compound; space group; functional; atomic volume [Å3/atom]
HfCu3; Pmmn; DFT (r2SCAN); 13.9
K2CrSb2S6; C2/m; r2SCAN+rVV10; 24.9
SrNiZn2Ga; Imm2; DFT (r2SCAN); 18.9
UCuAsN; P4/nmm; DFT (r2SCAN); 15.4
Y8SeS3; R-3m; r2SCAN+rVV10; 26.3
La2ScGe2; Immm; DFT (r2SCAN); 26.6
half-Heusler ZrRhSb; -; DFT (r2SCAN); 20.8
La6RuIr; R-3; DFT (r2SCAN); 35.3
NiPt; P2; DFT (r2SCAN); 13.3
Ni2Rh; C2/c; DFT (r2SCAN); 11.8
BaAgGe; Pmma; DFT (r2SCAN); 29.0
NaCoF6; R-3m; r2SCAN+U; 11.9